Task: estimate the hybrid DFT (HSE06) result for orthorhombic Mg4SSe2Te in Pmm2.
Answer: theoretical band gap 2.7 eV

Task: estimate the DFT (r2SCAN) result for trigonal Al3As6BiGa2 in P3m1 (remark: doubtful: the gap is so narrow that the bands may be inverted).
Answer: hole mass (harmonic mean over directions) 0.303 m_e

Task: estimate the r²SCAN+rVV10 result for cubic GaOSc3 in Pm-3m.
Answer: formation energy -1.7 eV per atom

Task: estimate the PET-OMAD-S (machine-learned potential) result for hexagonal CNb2Si in P63/mmc (remark: without LO-TO splitting).
Answer: highest zone-center phonon 612 cm⁻¹